Computed values

r²SCAN+rVV10 predicts that a two-dimensional crystal of GeBiSbS4 has a calculated E_g of 0.9 eV. HSEsol predicts that tetragonal PbTiO3 (P4mm) has a calculated E_g of 2.8 eV. PBEsol predicts that Ti5NiGe3Si3 (Imm2) has a formation enthalpy of -0.4 eV atom⁻¹. PBEsol predicts that WN (P63/mmc) has a lowest optical-branch frequency at the BZ center (negative for an imaginary mode) of 118.3 cm^-1. RPBE gives HfSi (Cmmm) (remark: without LO-TO splitting) a maximum zone-center phonon frequency (no LO-TO splitting) of 304 cm^-1. PBEsol gives Sc2GaAlN4 (Imm2) (+1.5% [010] uniaxial strain) an orientationally averaged effective hole mass (harmonic average) of 0.322 m_0, an E_strained − E_unstrained of 1.970 meV atom⁻¹ and a uniaxial stress (tension positive) of 4.103 GPa. PBEsol predicts that Fe2PdMn (P3m1) (remark: not the ground state; doubtful) has an average volume per atom of 11 A^3/atom. PET-OMat-S (machine-learned potential) predicts that MgZn5P (P4/mmm) has an average volume per atom of 17 A^3/atom. LDA gives LaB12Pb (P4/mmm) (+2% (001) biaxial strain) an average DOS within approximately ±0.4 eV of the Fermi level of 0.102 states/eV per atom, an E_strained − E_unstrained of 11.28 meV atom⁻¹ and a ⟨σ_∥⟩ (tension positive) of 8.897 GPa. SevenNet-l3i5 (machine-learned potential) gives HgZnSe2 (P3m1) a C44 of 13.62 GPa, a ν (Hill average) of 0.351, an aggregate compressional wave velocity V_P of 3.275 km/s, a speed of sound (shear waves, polycrystal) of 1.568 km/s and an elastic-constant Debye temperature T_D of 174.7 K. PBE0@PBE gives InB7N8 (Cmm2) a calculated lowest direct band-gap energy E_dir of 4.880 eV. PBEsol gives HfNb2TiC4 (R3m) a formation enthalpy of -0.8 eV atom⁻¹.